Computed values

r2SCAN+rVV10 on r2SCAN geometries predicts that cleavage through a sheet of Ge on Mo sites in the (100) plane of Mo (space group Im-3m) (2.52 Ge per nm² or 1 per 4 primitive cells of the plane, neutral cell, cut between atomic planes 1.58 Å apart) (remark: not checked against measurements; r2SCAN probably overstates the clean faces' magnetism) has a change in the work of rigid separation from the pure host value, per germanium atom of -2.26 eV, a σ_max of the rigid traction–separation curve (estimated at the r²SCAN peak position) of 40.8 GPa and an estimated change in peak cohesive stress (σ_max − σ_max,pure)/σ_max,pure at the r2SCAN peak-traction opening of -8.6 %.